First-principles data

* neutral S atom interacting with a neutral Pd atom in vacuum, for the lowest-energy unrestricted determinant found: scalar-relativistic MP2 (remark: unlike r2SCAN's) N↑ − N↓ at 0.9 Å separation 0.00
* clean α-Al2O3(0001), surface O atom (bonded to 5 Al; 2.1 Å below the adsorbate-free surface's top heavy atom) beside the adsorbed product of the step Hf(NEtMe)4 → Hf(NEtMe)3* + NEtMe*, coverage 0.73 × 10¹⁴ cm⁻²: HSE06 ΔSCF on r²SCAN+rVV10 geometries (remark: its lab check passed, but had no case like this; the product may have lower forms) O 1s XPS binding energy referred to the vacuum level of the surface before adsorption and calibrated to a single measured peak 535.73 eV, ΔEB(O 1s) relative to the substrate line 0.49 eV
* atomic O coadsorbed with 6.0 preadsorbed CO per nm² on Rh(111), surface cell area 1.01 nm²: rev-vdW-DF2 shortest O–Rh bond length between adsorbate and surface 1.96 Å
* CoO(CH2CHCH2) adsorbed on Co(0001): rev-vdW-DF2 shortest Co(adsorbate)–Co(surface) bond length 2.29 Å, shortest C–Co bond length between adsorbate and surface 2.13 Å, shortest O–Co bond length between adsorbate and surface 1.92 Å, length of the longest Co-C bond within the adsorbed species 2.19 Å, maximum C-C bond length within the adsorbate 1.48 Å, Co–O bond length in the adsorbate 1.86 Å